First-principles data

TiZn10Zr (C2/m) was studied in PBEsol+DMFT, where its computed band-gap energy equals 0.0 eV.
Hg2In3Na3Te8 (P-4) was studied in DD-r²SCANH, where its computed direct gap E_g,dir equals 1.542 eV.
Ga3In4Sb7 (R3m) was studied in PET-OMAD-S (machine-learned potential), where its formation energy equals -0.1 eV atom⁻¹.
HgLaSiZn2 (I4mm) was studied in HISS, where its computed band-gap energy equals 0.0 eV.
Within PBEsol, AuIn2Pd (P-3m1) is found to have an atomic volume of 21 Å^3/atom.
CaCdO2 (R-3m) was studied in PBEsol, where its hole effective mass (harmonic mean over directions) equals 0.767 m_e, its Voigt–Reuss–Hill shear modulus equals 55.89 GPa, its polycrystalline Young's modulus (Hill) equals 146.4 GPa, its C11 equals 218.4 GPa and its C12 equals 92.38 GPa.
PtTe5 (Cmmm) (at 1.5 GPa) was studied in optPBE-vdW, where its DOS near E_F (about ±0.2 eV) equals 0.338 states/eV per atom.
Within PET-OMat-S (machine-learned potential), CGe2PbSi2 (P3m1) (ε_biax = +3% in the (11-20) plane) is found to have a lowest zone-centre optic mode frequency (negative when imaginary) of 57.38 1/cm.